Computed values

YScGa2N4 [P4/mmm] by r2SCAN meta-GGA => density of states within about 0.2 eV of the Fermi level 0.090 states/eV per atom
RbAgH2I4 [I222] by r2SCAN meta-GGA => lattice constant a 6.754 Å, lattice constant b 8.821 Å, lattice constant c 9.367 Å, density 4.184 g/cm³, mean distance to the nearest neighbour 2.273 Å
MgGa2HfO6 [R3] by AM05 (remark: doubtful) => hole mass (harmonic mean over directions) 2.268 m_e
CaWO4 (calcium tungsten oxide) [P2/c] by DFT (PBEsol) (remark: without LO-TO splitting) => highest zone-center phonon frequency 896 cm-1; vs experiment: CaWO4 (scheelite, I41/a): highest zone-centre phonon = 912 cm⁻¹ (single crystal, Raman, Ag mode)
B2AsN [P-4m2] by r2SCAN+rVV10 => energy of mixing from BN and BAs in the F-43m structure 755.5 meV/atom
LaCuMnGe2 [I-4m2] by PET-OMat-S (machine-learned potential) => formation energy -0.5 eV/atom
Al2Ge2O7 [C2/m] by EV93 => calculated band gap 4.3 eV
Mg2HgZn2Se5 [R3m], +1% uniaxial strain along [11-20] by r2SCAN meta-GGA (remark: without LO-TO splitting) => highest zone-center phonon frequency 324 cm-1
MgAg2SbS4 [I-42m] by DFT (PBEsol) => volume 24 Å³/atom
4H-Ge [P63/mmc], +2.4% biaxial strain in the (11-20) plane by DFT (PBEsol) => energy relative to the unstrained cell 12.31 meV/atom, mean in-plane stress, positive in tension 3.484 GPa
WTiSiGe3 [C2] by HSE12+SOC => density of states within about 0.2 eV of the Fermi level 0.190 states/eV per atom
Nb2BSb [P6_3/mmc], on the lattice of Nb2BAs by DFT (PBEsol) => resistivity from phonons at 300 K (in the basal plane) 42.01 μΩ cm, resistivity from phonons at 300 K (along c) 11.61 μΩ cm, electron-phonon coupling constant λ 0.334, electrons' mean free path at 300 K 9.164 nm
YFe2GeSi [I4mm], +1.5% biaxial strain in the (001) plane, other dimensions held by HSE06 hybrid DFT => calculated band gap 0.0 eV
Ge2As2O [Cmc2_1] by DFT (PBEsol) => hole mass (harmonic mean over directions) 0.382 m_e, shear modulus (Hill average) 20.47 GPa, Young's modulus (Hill average) 49.51 GPa, Poisson's ratio (Hill average) 0.210, longitudinal speed of sound in a polycrystal 3.363 km/s
TiZrSnS6 [Cm], +1.6% biaxial strain in the (001) plane by r2SCAN+D3(BJ) => volume 22 Å³/atom
Mg4CdTe5 [I-4m2] by PET-OMAD-S (machine-learned potential) => shear modulus (Hill average) 10.06 GPa, Young's modulus (Hill average) 27.79 GPa, elastic constant C11 56.44 GPa, elastic constant C12 26.96 GPa, elastic constant C13 35.30 GPa, elastic constant C33 45.27 GPa
Rb2Ba2BiSb [P-4m2] by PBE0 => calculated smallest direct gap 1.912 eV, shear modulus (Hill average) 8.56 GPa, Young's modulus (Hill average) 22.21 GPa, elastic constant C11 29.16 GPa, elastic constant C12 14.95 GPa, elastic constant C13 10.87 GPa
AlBN2 [R3m], at 15 GPa by DD-RSH-CAM => calculated smallest direct gap 6.128 eV
Cu3Ge (copper germanide) [Pm-3m] by PET-OMAD-S (machine-learned potential) => longitudinal speed of sound in a polycrystal 4.383 km/s, transverse speed of sound in a polycrystal 2.030 km/s, elastic Debye temperature 295.5 K
Ba6SiGeO2 [Imm2], at 2 GPa by HSE06 hybrid DFT (remark: without LO-TO splitting) => highest zone-center phonon frequency 327 cm-1
Hf4BN3 [Pm-3m] by DFT (PBEsol) => bulk modulus 261 GPa
Cd2Si2PSbAs2 [C2], +2% uniaxial strain along [010], other dimensions held by DFT (PBEsol) => energy relative to the unstrained cell 2.903 meV/atom, uniaxial stress, positive in tension 1.896 GPa
Ag2CdZrS4 [I-42m], -1.5% biaxial strain in the (100) plane by r2SCAN meta-GGA (remark: without LO-TO splitting) => highest zone-center phonon frequency 363 cm-1
K2H2S [I4/mmm] by HSE06 hybrid DFT => volume 21 Å³/atom
SrMgZn2F8 [Cmmm], +1.6% biaxial strain in the (001) plane by r2SCAN meta-GGA => lattice constant a 6.799 Å, lattice constant b 7.144 Å, lattice constant c 6.568 Å, density 4.108 g/cm³, mean distance to the nearest neighbour 2.059 Å, shortest distance from Zn to its first shell of neighbours 1.994 Å
Ga5As4Sb [R3m] by DFT (PBEsol) => lowest optical phonon at the zone centre (negative if imaginary) 37.19 cm⁻¹
In2AlBSb4 [Amm2] by DFT (PBEsol) => formation energy 0.2 eV/atom
Cr2Tl [I4/mmm] by DFT (PBEsol) => elastic constant C13 141.7 GPa, elastic constant C33 181.2 GPa, elastic constant C44 82.63 GPa, Poisson's ratio (Hill average) 0.316, longitudinal speed of sound in a polycrystal 4.740 km/s, transverse speed of sound in a polycrystal 2.459 km/s
YAgSn2S4 [P2/m], +1% uniaxial strain along [001] by DFT (PBEsol) => lowest optical phonon at the zone centre (negative if imaginary) -31.86 cm⁻¹
Mg2ScZrAu2In2 [P-4m2] by rSCAN => density of states within about 0.2 eV of the Fermi level 0.327 states/eV per atom
TaNb3N4O4 [Cm] by DFT (PBEsol) => calculated smallest direct gap 2.007 eV
Re2MoS5Te [Cm] by r2SCAN+D3(BJ) => density of states within about 0.4 eV of the Fermi level 0.391 states/eV per atom, highest zone-centre vibration of the computed cell 407.8 cm⁻¹